Relaxed structures from a DFT study of vanadium (V, which isn't a vacancy) on Ga's site in GaP (F-43m)

They can include metastable forms and reference structures, such as a clean host or a free molecule. Learned potentials proposed many of the starting structures, and made any amorphous part.

A periodic cell (Ga107P108V, charge -1, net moment 3 μB), relaxed in HSE06:
216
Lattice="0 0 16.3558 0 16.3559 0 -16.3559 0 0" pbc="T T T"
Ga -13.644 2.707 0.031
Ga -8.179 2.725 0.001
Ga -10.904 5.452 0.002
Ga -13.632 8.178 0
Ga -8.182 8.182 0.001
Ga -2.725 8.179 0.001
Ga -16.354 10.914 0.002
Ga -10.897 10.897 -0.001
Ga -5.452 10.904 0.002
Ga -8.178 13.631 0
Ga -2.707 13.644 0.031
Ga -10.914 16.354 0.002
P -14.98 1.332 1.376
P -9.543 1.362 1.363
P -4.08 1.361 1.363
P -12.263 4.092 1.362
P -6.815 4.09 1.363
P -1.361 4.08 1.363
P -14.994 6.812 1.362
P -9.54 6.816 1.363
P -4.09 6.815 1.363
P -12.265 9.539 1.364
P -6.816 9.54 1.363
P -1.362 9.543 1.363
P -14.989 12.268 1.367
P -9.539 12.265 1.364
P -4.092 12.263 1.362
P -12.268 14.989 1.367
P -6.812 14.994 1.362
P -1.332 14.98 1.376
Ga -13.625 0.013 2.731
Ga -8.178 0 2.724
Ga -16.325 2.707 2.712
Ga -10.907 2.725 2.728
Ga -5.445 2.719 2.72
Ga -13.63 5.448 2.726
Ga -2.719 5.445 2.72
Ga -8.178 5.45 2.726
Ga -10.904 8.177 2.726
Ga -5.45 8.178 2.726
Ga 0 8.178 2.724
Ga -13.633 10.906 2.723
Ga -8.177 10.904 2.726
Ga -2.725 10.907 2.728
Ga -10.906 13.633 2.723
Ga -5.448 13.63 2.726
Ga -0.013 13.625 2.731
Ga -2.707 16.325 2.712
P -12.252 1.361 4.104
P -6.814 1.363 4.088
P -1.361 1.361 4.08
P -14.994 4.092 4.093
P -9.541 4.09 4.089
P -4.087 4.087 4.087
P -12.267 6.814 4.089
P -6.815 6.815 4.088
P -1.363 6.814 4.088
P -14.992 9.539 4.091
P -9.541 9.541 4.089
P -4.09 9.541 4.089
P -12.267 12.267 4.089
P -6.814 12.267 4.089
P -1.361 12.252 4.104
P -14.989 14.989 4.088
P -9.539 14.992 4.091
P -4.092 14.994 4.093
Ga -13.628 2.725 5.449
Ga -8.178 2.725 5.45
Ga -2.718 2.718 5.443
Ga -5.45 5.45 5.447
Ga -2.725 8.178 5.45
Ga -2.725 13.628 5.449
Ga -16.354 16.354 5.442
Ga -10.897 0.001 5.458
Ga -16.354 5.452 5.452
Ga -10.904 5.451 5.451
Ga -13.63 8.177 5.451
Ga -8.178 8.178 5.451
Ga -10.905 10.905 5.451
Ga -5.451 10.904 5.451
Ga -0.001 10.897 5.458
Ga -13.633 13.633 5.45
Ga -8.177 13.63 5.451
Ga -5.452 16.354 5.452
P -14.993 1.362 6.813
P -9.538 1.365 6.817
P -4.088 1.364 6.813
P -12.267 4.09 6.815
P -6.816 4.091 6.812
P -1.364 4.088 6.813
P -14.992 6.816 6.816
P -9.542 6.816 6.814
P -4.091 6.816 6.812
P -12.267 9.541 6.815
P -6.816 9.542 6.814
P -1.365 9.538 6.817
P -14.992 12.265 6.817
P -9.541 12.267 6.815
P -4.09 12.267 6.815
P -12.265 14.992 6.817
P -6.816 14.992 6.816
P -1.362 14.993 6.813
Ga -13.632 0 8.178
Ga -8.182 -0.001 8.174
Ga -2.725 -0.001 8.177
Ga -10.906 2.725 8.178
Ga -5.453 2.727 8.173
Ga 0 2.725 8.177
Ga -13.63 5.45 8.178
Ga -8.179 5.452 8.177
Ga -2.727 5.453 8.173
Ga -10.905 8.178 8.178
Ga -5.452 8.179 8.177
Ga 0.001 8.182 8.174
Ga -13.63 10.904 8.179
Ga -8.178 10.905 8.178
Ga -2.725 10.906 8.178
Ga -10.904 13.63 8.179
Ga -5.45 13.63 8.178
Ga 0 13.631 8.178
P -12.268 1.363 9.542
P -6.827 1.367 9.529
P -1.364 1.364 9.541
P -14.993 4.09 9.541
P -9.544 4.091 9.54
P -4.093 4.093 9.535
P -12.268 6.815 9.541
P -6.817 6.817 9.539
P -1.367 6.827 9.529
P -14.992 9.54 9.54
P -9.542 9.541 9.54
P -4.091 9.544 9.54
P -12.267 12.267 9.542
P -6.815 12.268 9.541
P -1.363 12.268 9.542
P -14.994 14.994 9.544
P -9.54 14.992 9.54
P -4.09 14.993 9.541
Ga -5.47 0.002 10.885
Ga -0.002 0.002 10.913
Ga -13.636 2.719 10.911
Ga -8.183 2.727 10.903
Ga -2.73 2.73 10.9
Ga -10.909 5.45 10.906
Ga -5.453 5.453 10.902
Ga -0.002 5.47 10.886
Ga -13.63 8.178 10.906
Ga -8.179 8.179 10.904
Ga -2.727 8.183 10.903
Ga -16.354 10.904 10.904
Ga -10.904 10.904 10.905
Ga -5.45 10.909 10.906
Ga -13.63 13.63 10.908
Ga -8.178 13.63 10.906
Ga -2.719 13.636 10.911
Ga -10.904 16.354 10.904
P -4.121 1.367 12.235
P -1.367 4.121 12.235
P -14.993 1.361 12.276
P -9.543 1.364 12.267
P -12.269 4.087 12.269
P -6.821 4.093 12.263
P -14.993 6.815 12.266
P -9.544 6.816 12.265
P -4.093 6.821 12.263
P -12.267 9.541 12.266
P -6.816 9.544 12.265
P -1.364 9.543 12.267
P -14.994 12.263 12.264
P -9.541 12.267 12.266
P -4.087 12.269 12.269
P -12.263 14.994 12.264
P -6.815 14.993 12.266
P -1.361 14.993 12.276
Ga -8.179 0 13.631
Ga -2.757 0.014 13.599
Ga -10.913 2.718 13.637
Ga -5.456 2.73 13.626
Ga -0.014 2.757 13.599
Ga -13.636 5.445 13.637
Ga -8.183 5.453 13.629
Ga -2.73 5.456 13.626
Ga -10.906 8.178 13.63
Ga -5.453 8.183 13.629
Ga 0 8.179 13.631
Ga -13.628 10.907 13.631
Ga -8.178 10.906 13.63
Ga -2.718 10.913 13.637
Ga -16.325 13.644 13.649
Ga -10.907 13.628 13.631
Ga -5.445 13.636 13.637
Ga -13.644 16.325 13.649
P -1.476 1.476 14.88
P -12.276 1.361 14.995
P -6.815 1.364 14.992
P -14.993 4.08 14.995
P -9.543 4.088 14.992
P -4.121 4.121 14.988
P -12.268 6.814 14.992
P -6.827 6.827 14.989
P -1.364 6.815 14.992
P -14.993 9.543 14.994
P -9.538 9.538 14.991
P -4.088 9.543 14.992
P -12.252 12.252 14.995
P -6.814 12.268 14.992
P -1.361 12.276 14.995
P -14.98 14.98 15.024
P -9.543 14.993 14.994
P -4.08 14.993 14.995
V -0.086 0.086 16.27
Ga -2.757 2.757 16.342
Ga -13.625 13.625 16.342
Ga -5.443 0.002 16.354
Ga -0.002 5.443 16.354
Ga -5.47 5.47 16.353

A periodic cell (Ga107P108V, net moment 2 μB), relaxed in HSE06:
216
Lattice="0 0 16.3558 0 16.3559 0 -16.3559 0 0" pbc="T T T"
Ga -10.904 0 0
Ga -5.452 0 0
Ga -13.623 2.733 -0.001
Ga -8.178 2.726 0
Ga -2.732 2.732 -0.001
Ga -10.901 5.455 -0.001
Ga -5.455 5.454 0.001
Ga 0 5.452 0
Ga -13.629 8.178 0
Ga -8.178 8.178 0
Ga -2.726 8.178 0
Ga -10.901 10.9 0.001
Ga -5.455 10.901 -0.001
Ga 0 10.904 0
Ga -13.622 13.622 -0.001
Ga -8.178 13.629 0
Ga -2.733 13.623 -0.001
V -16.352 16.352 0.004
P -14.982 1.374 1.374
P -9.541 1.363 1.363
P -4.09 1.364 1.363
P -12.262 4.094 1.363
P -6.816 4.09 1.363
P -1.364 4.09 1.363
P -14.993 6.815 1.363
P -9.54 6.816 1.364
P -4.09 6.816 1.363
P -12.266 9.54 1.363
P -6.816 9.54 1.364
P -1.363 9.541 1.363
P -14.992 12.266 1.364
P -9.54 12.266 1.363
P -4.094 12.262 1.363
P -12.266 14.992 1.364
P -6.815 14.993 1.363
P -1.375 14.982 1.374
Ga -13.622 0.001 2.733
Ga -8.178 0 2.726
Ga -2.733 0.001 2.733
Ga -10.903 2.726 2.726
Ga -5.453 2.726 2.726
Ga -0.001 2.733 2.733
Ga -13.63 5.453 2.726
Ga -8.178 5.452 2.726
Ga -2.726 5.453 2.726
Ga -10.904 8.178 2.726
Ga -5.452 8.178 2.726
Ga 0 8.178 2.726
Ga -13.63 10.903 2.726
Ga -8.178 10.904 2.726
Ga -2.726 10.903 2.726
Ga -10.903 13.63 2.726
Ga -5.453 13.63 2.726
Ga -0.001 13.622 2.733
P -12.262 1.363 4.094
P -6.816 1.363 4.089
P -1.364 1.364 4.09
P -14.992 4.094 4.094
P -9.541 4.089 4.089
P -4.089 4.089 4.089
P -12.267 6.815 4.089
P -6.815 6.815 4.089
P -1.364 6.816 4.089
P -14.992 9.54 4.089
P -9.541 9.541 4.089
P -4.089 9.541 4.089
P -12.267 12.267 4.089
P -6.815 12.267 4.089
P -1.363 12.262 4.094
P -14.992 14.992 4.09
P -9.54 14.992 4.089
P -4.094 14.992 4.094
Ga -10.901 -0.001 5.455
Ga -5.455 0.001 5.455
Ga 0 0 5.452
Ga -13.63 2.726 5.453
Ga -8.178 2.726 5.452
Ga -2.726 2.726 5.453
Ga -10.904 5.452 5.452
Ga -5.452 5.452 5.452
Ga -0.001 5.455 5.455
Ga -13.629 8.178 5.452
Ga -8.178 8.178 5.452
Ga -2.726 8.178 5.452
Ga -10.904 10.904 5.452
Ga -5.452 10.904 5.452
Ga 0.001 10.901 5.455
Ga -13.63 13.63 5.453
Ga -8.178 13.629 5.452
Ga -2.726 13.63 5.453
P -14.993 1.363 6.815
P -9.54 1.363 6.816
P -4.09 1.363 6.816
P -12.267 4.089 6.815
P -6.815 4.089 6.815
P -1.364 4.09 6.816
P -14.992 6.816 6.816
P -9.541 6.815 6.815
P -4.089 6.815 6.815
P -12.267 9.541 6.815
P -6.815 9.541 6.815
P -1.363 9.54 6.816
P -14.992 12.266 6.816
P -9.541 12.266 6.815
P -4.089 12.267 6.815
P -12.266 14.992 6.815
P -6.816 14.992 6.816
P -1.363 14.993 6.815
Ga -13.629 0 8.178
Ga -8.178 0 8.178
Ga -2.726 0 8.178
Ga -10.904 2.726 8.178
Ga -5.452 2.726 8.178
Ga 0 2.726 8.178
Ga -13.629 5.452 8.178
Ga -8.178 5.452 8.178
Ga -2.726 5.452 8.178
Ga -10.904 8.178 8.178
Ga -5.452 8.178 8.178
Ga 0 8.178 8.178
Ga -13.629 10.904 8.178
Ga -8.178 10.904 8.178
Ga -2.726 10.903 8.178
Ga -10.904 13.629 8.178
Ga -5.452 13.629 8.178
Ga 0 13.629 8.178
P -12.266 1.363 9.54
P -6.816 1.363 9.54
P -1.363 1.363 9.541
P -14.993 4.09 9.54
P -9.541 4.089 9.541
P -4.089 4.089 9.541
P -12.267 6.815 9.541
P -6.815 6.815 9.541
P -1.363 6.816 9.54
P -14.992 9.54 9.54
P -9.541 9.541 9.541
P -4.089 9.541 9.541
P -12.267 12.267 9.541
P -6.815 12.266 9.541
P -1.364 12.266 9.54
P -14.993 14.993 9.54
P -9.54 14.992 9.54
P -4.09 14.993 9.54
Ga -10.901 0.001 10.901
Ga -5.455 -0.001 10.901
Ga 0 0 10.904
Ga -13.63 2.726 10.903
Ga -8.178 2.726 10.904
Ga -2.726 2.726 10.903
Ga -10.904 5.452 10.904
Ga -5.452 5.452 10.904
Ga 0.001 5.454 10.901
Ga -13.629 8.178 10.904
Ga -8.178 8.178 10.904
Ga -2.726 8.178 10.904
Ga -10.904 10.904 10.904
Ga -5.452 10.904 10.904
Ga -0.001 10.901 10.901
Ga -13.63 13.63 10.903
Ga -8.178 13.629 10.904
Ga -2.726 13.63 10.903
P -14.993 1.364 12.265
P -9.54 1.363 12.266
P -4.093 1.363 12.262
P -12.267 4.089 12.267
P -6.815 4.089 12.266
P -1.364 4.093 12.262
P -14.993 6.816 12.266
P -9.541 6.815 12.266
P -4.089 6.815 12.267
P -12.267 9.541 12.266
P -6.815 9.541 12.266
P -1.364 9.54 12.266
P -14.992 12.262 12.262
P -9.541 12.267 12.266
P -4.089 12.267 12.267
P -12.262 14.992 12.262
P -6.816 14.993 12.266
P -1.364 14.992 12.265
Ga -13.623 0.001 13.622
Ga -8.178 0 13.629
Ga -2.732 0.001 13.624
Ga -10.903 2.726 13.629
Ga -5.453 2.726 13.63
Ga -0.001 2.732 13.624
Ga -13.63 5.453 13.629
Ga -8.178 5.452 13.629
Ga -2.726 5.452 13.63
Ga -10.904 8.178 13.629
Ga -5.452 8.178 13.629
Ga 0 8.178 13.629
Ga -13.63 10.903 13.63
Ga -8.178 10.903 13.629
Ga -2.726 10.903 13.629
Ga -10.903 13.63 13.63
Ga -5.453 13.63 13.629
Ga -0.001 13.623 13.622
P -12.266 1.364 14.992
P -6.815 1.363 14.993
P -1.37 1.37 14.985
P -14.993 4.09 14.992
P -9.54 4.09 14.992
P -4.093 4.093 14.992
P -12.266 6.816 14.992
P -6.816 6.816 14.992
P -1.363 6.815 14.993
P -14.993 9.541 14.993
P -9.54 9.54 14.992
P -4.09 9.54 14.992
P -12.262 12.261 14.992
P -6.816 12.266 14.992
P -1.364 12.265 14.992
P -14.982 14.982 14.981
P -9.541 14.993 14.993
P -4.09 14.992 14.991

A periodic cell (Ga107P108V, net moment 2 μB), relaxed in HSE06:
216
Lattice="0 0 16.3558 0 16.3559 0 -16.3559 0 0" pbc="T T T"
Ga -10.905 0.001 -0.001
Ga -5.453 0.001 -0.001
Ga -13.624 2.734 -0.002
Ga -8.179 2.728 -0.001
Ga -5.456 5.456 -0.001
Ga -0.002 5.453 -0.001
Ga -13.631 8.179 -0.001
Ga -2.728 8.179 -0.001
Ga -10.902 10.902 0
Ga -0.001 10.905 -0.001
Ga -13.623 13.623 -0.001
Ga -8.179 13.631 -0.001
V -16.354 16.354 0.003
P -14.983 1.375 1.373
P -9.542 1.364 1.362
P -4.092 1.366 1.362
P -12.263 4.096 1.362
P -6.817 4.091 1.362
P -1.366 4.092 1.362
P -14.994 6.817 1.361
P -9.541 6.818 1.362
P -4.091 6.817 1.362
P -12.268 9.542 1.362
P -6.817 9.541 1.362
P -1.364 9.542 1.362
P -14.993 12.267 1.363
P -9.542 12.268 1.362
P -4.095 12.264 1.362
P -12.267 14.994 1.362
P -6.817 14.994 1.361
P -1.375 14.983 1.373
Ga -13.623 0.001 2.733
Ga -8.179 0.001 2.725
Ga -2.734 0.002 2.731
Ga -10.904 2.728 2.725
Ga -5.454 2.728 2.725
Ga -0.002 2.734 2.732
Ga -13.631 5.455 2.725
Ga -8.179 5.453 2.725
Ga -2.728 5.454 2.725
Ga -10.905 8.179 2.725
Ga -5.453 8.179 2.725
Ga -0.001 8.179 2.725
Ga -13.631 10.904 2.725
Ga -8.179 10.905 2.725
Ga -2.727 10.904 2.725
Ga -10.904 13.631 2.725
Ga -5.454 13.631 2.725
Ga -0.001 13.623 2.733
P -12.263 1.365 4.093
P -6.817 1.365 4.088
P -1.365 1.365 4.089
P -14.994 4.096 4.092
P -9.542 4.091 4.088
P -4.09 4.091 4.088
P -12.268 6.817 4.088
P -6.816 6.816 4.088
P -1.365 6.817 4.088
P -14.994 9.542 4.088
P -9.542 9.542 4.088
P -4.091 9.542 4.088
P -12.268 12.268 4.088
P -6.816 12.268 4.088
P -1.365 12.263 4.093
P -14.993 14.994 4.089
P -9.542 14.994 4.088
P -4.095 14.994 4.092
Ga -10.902 0 5.454
Ga -5.456 0.003 5.454
Ga -0.001 0.001 5.451
Ga -13.632 2.727 5.452
Ga -8.179 2.728 5.451
Ga -2.728 2.728 5.452
Ga -10.905 5.454 5.451
Ga -5.453 5.453 5.451
Ga -0.003 5.456 5.454
Ga -13.631 8.179 5.451
Ga -8.179 8.179 5.451
Ga -2.728 8.179 5.451
Ga -10.905 10.905 5.451
Ga -5.454 10.905 5.451
Ga 0 10.902 5.454
Ga -13.631 13.631 5.452
Ga -8.179 13.631 5.451
Ga -2.727 13.631 5.452
P -14.994 1.364 6.814
P -9.541 1.365 6.815
P -4.091 1.365 6.814
P -12.268 4.091 6.814
P -6.816 4.091 6.814
P -1.365 4.091 6.814
P -14.994 6.818 6.815
P -9.542 6.817 6.814
P -4.091 6.816 6.814
P -12.268 9.542 6.814
P -6.816 9.542 6.814
P -1.365 9.541 6.815
P -14.994 12.268 6.814
P -9.542 12.268 6.814
P -4.091 12.268 6.814
P -12.268 14.994 6.814
P -6.817 14.994 6.815
P -1.364 14.994 6.814
Ga -13.631 0.001 8.177
Ga -8.179 0.002 8.177
Ga -2.728 0.001 8.177
Ga -10.905 2.728 8.177
Ga -5.453 2.728 8.177
Ga -0.001 2.728 8.177
Ga -13.631 5.453 8.177
Ga -8.179 5.454 8.177
Ga -2.728 5.454 8.177
Ga -10.905 8.179 8.177
Ga -5.454 8.179 8.177
Ga -0.002 8.179 8.177
Ga -13.631 10.905 8.177
Ga -8.179 10.905 8.177
Ga -2.728 10.905 8.177
Ga -10.905 13.631 8.177
Ga -5.453 13.631 8.177
Ga -0.001 13.631 8.177
P -12.268 1.365 9.539
P -6.817 1.365 9.539
P -1.364 1.364 9.539
P -14.994 4.091 9.539
P -9.542 4.091 9.539
P -4.09 4.091 9.54
P -12.268 6.816 9.54
P -6.816 6.816 9.54
P -1.365 6.817 9.539
P -14.994 9.541 9.538
P -9.542 9.542 9.539
P -4.091 9.542 9.539
P -12.268 12.268 9.539
P -6.816 12.268 9.54
P -1.365 12.268 9.539
P -14.994 14.994 9.539
P -9.541 14.994 9.538
P -4.091 14.994 9.539
Ga -10.902 0.003 10.899
Ga -5.456 0.001 10.9
Ga -0.001 0.001 10.903
Ga -13.631 2.728 10.902
Ga -8.179 2.728 10.902
Ga -2.727 2.727 10.902
Ga -10.905 5.453 10.903
Ga -5.453 5.453 10.903
Ga -0.001 5.456 10.9
Ga -13.631 8.179 10.903
Ga -8.179 8.179 10.902
Ga -2.728 8.179 10.902
Ga -10.905 10.905 10.902
Ga -5.453 10.905 10.903
Ga -0.003 10.902 10.899
Ga -13.631 13.631 10.901
Ga -8.179 13.631 10.902
Ga -2.728 13.631 10.902
P -14.993 1.365 12.264
P -9.541 1.365 12.265
P -4.095 1.365 12.261
P -12.268 4.091 12.265
P -6.816 4.091 12.265
P -1.365 4.095 12.261
P -14.994 6.817 12.265
P -9.542 6.816 12.265
P -4.09 6.816 12.265
P -12.268 9.542 12.265
P -6.816 9.542 12.265
P -1.365 9.542 12.265
P -14.994 12.264 12.26
P -9.542 12.268 12.265
P -4.091 12.268 12.265
P -12.263 14.994 12.26
P -6.817 14.994 12.265
P -1.365 14.994 12.264
Ga -13.624 0.002 13.622
Ga -8.179 0.001 13.628
Ga -2.733 0.002 13.623
Ga -10.904 2.728 13.628
Ga -5.454 2.727 13.629
Ga -0.001 2.733 13.622
Ga -13.631 5.454 13.628
Ga -8.179 5.454 13.628
Ga -2.727 5.454 13.629
Ga -10.905 8.179 13.628
Ga -5.453 8.179 13.628
Ga -0.001 8.179 13.628
Ga -13.631 10.904 13.629
Ga -8.179 10.905 13.628
Ga -2.728 10.904 13.628
Ga -10.904 13.631 13.628
Ga -5.454 13.631 13.628
Ga -0.002 13.624 13.622
P -12.267 1.365 14.991
P -6.817 1.364 14.992
P -1.372 1.372 14.984
P -14.994 4.092 14.991
P -9.541 4.091 14.991
P -4.095 4.095 14.991
P -12.268 6.817 14.991
P -6.817 6.817 14.991
P -1.364 6.817 14.992
P -14.994 9.542 14.992
P -9.541 9.541 14.991
P -4.091 9.542 14.991
P -12.263 12.263 14.991
P -6.817 12.268 14.991
P -1.365 12.267 14.991
P -14.983 14.983 14.98
P -9.542 14.994 14.991
P -4.092 14.994 14.99
Ga -2.733 2.733 16.353
Ga -10.902 5.456 16.353
Ga -8.179 8.179 16.354
Ga -5.456 10.902 16.353
Ga -2.734 13.624 16.354
